Simulation summary

- monoclinic ZrO2 in P21/c, Cl on O's site next to Sr on Zr's site, charge -1, on the O site with 3 Zr at 2.05 to 2.16 Å, atom: Sr with 6 O at 2.29 to 2.51 Å and 1 Cl at 2.75 Å, part of the defect: DFT (r2SCAN) Bader charge of Sr (ground state) 1.58 e